Calculated properties

A C atom (bonded to 3 H and C; 3.5 Å above the adsorbate-free surface's top heavy atom; one of 3 alike) of intact adsorbed SiH2(NEt2)2 on bare β-Si3N4(0001) (coverage 0.67 per nm²) was studied in HSE06 ΔSCF on r2SCAN+rVV10 geometries (remark: not checked against measurements; the surface is metastable, as it has a lower form; partly dissociated, with a bond stretched by over 18%; at best metastable, as a reacted form is lower), where its C 1s core-level shift (CLS) relative to C bonded to 3 H and C in gas-phase SiH2(NEt2)2 equals 0.60 eV.
Within r2SCAN+rVV10, HBr/GaP(110), clean surface (coverage 0.80 per nm², reacted: split into Br (on Ga) and H (on P), 1 Br-H bond opened) (remark: this method missed its lab check; other products may be lower) is found to have an E_ads for reactive adsorption from the gas phase (negative if exothermic) of -1.74 eV.
potassium tantalate (space group Pm-3m, cubic) (cubic perovskite, ideal tensile test along [100], cell free to relax under zero stress in the other components) was studied in DFT-r2SCAN (remark: past the first instability in r2SCAN), where its E_strain at tensile strain ε = 15% equals 237.9 meV per atom, its E_strain at tensile strain ε = 17.5% equals 300.0 meV per atom, its E_strain at tensile strain ε = 20% equals 363.6 meV per atom, its E_strain at tensile strain ε = 22.5% equals 427.7 meV per atom, its E_strain at tensile strain ε = 25% equals 491.6 meV per atom and its E_strain at tensile strain ε = 27.5% equals 554.6 meV per atom.
Within HSE06 ΔSCF on r2SCAN+rVV10 geometries, an O atom (in CH5O3Si; bonded to 2 O) of the adsorbed product of the step O-SiH2Me* + O3 → O-SiHMe(OOOH)* (earlier: SiH3Me binds at O-H and loses H as H2) on low-cristobalite SiO₂ (101) facet terminated by single silanols at 4.9/nm² (surface coverage 0.61 nm⁻²) (remark: not checked against measurements; the product may have lower forms; less sure, as electrons probably drifted into a level that the hole pulls down) is found to have a ΔE_B(O 1s) vs. gaseous O₃ (O bonded to 2 O) of -6.57 eV.
An O atom (bonded to 4 In; 3.77 Å from the defect) at an O vacancy holding one H (charge +1; as H on metal; the missing O was bonded to 1 In and 2 Zn; nearest metals Zn at 1.9 Å, In at 1.9 Å, Zn at 2.4 Å, In at 3.4 Å and In at 3.5 Å) in In-Zn-O in the amorphous phase (In:Zn at. ratio 2:1) was studied in HSE06 on r2SCAN geometries (remark: such values missed their lab check; a learned potential made the glass), where its ¹⁷O quadrupole coupling C_Q (eQV_zz/h) equals -2.74 MHz.
Within PBE0-D3(BJ)/SMD//B3LYP-D4, Ge–H bond oxidation in GeH(GeH₃)₂-H (germanium cluster model) by aqueous Cl₂ (one-step oxidation, [etchant] = 1 M, 3 extra explicit H2O) (remark: this method missed its lab check) is found to have a free energy of the product complex with respect to the isolated reactants at 25 °C of -278.4 kJ/mol.
The ligand transfer F* + SiI4 → I* + SiFI3, which hands I to a top Zn atom (originally bonded to 4 F and 1 O) on fluorinated wurtzite ZnO (10-10) surface with an F coverage of 11.9 nm⁻² (1.34 nm^2 surface supercell) was studied in rev-vdW-DF2//r2SCAN+rVV10 (remark: r2SCAN+rVV10 missed its lab check on barriers; the surface is metastable, as it has a lower form), where its reaction barrier with respect to the adsorbed reactant equals 0.31 eV, its transition-state energy relative to the separated reactants equals -0.20 eV, its E_a,rev (from the adsorbed products) equals 1.51 eV and its overall barrier including desorption (largest rise from any state to a later one) equals 0.42 eV.
Within CCSD(T) with measured sublimation enthalpies, the net reaction W(C₆H₆)₂(gas) + 18 CH₃CH₂OH(gas) → W(solid) + 18 CH₃CHO(gas) + 12 CH₄(gas) is found to have a ΔH_298K for the reaction of -0.13 eV.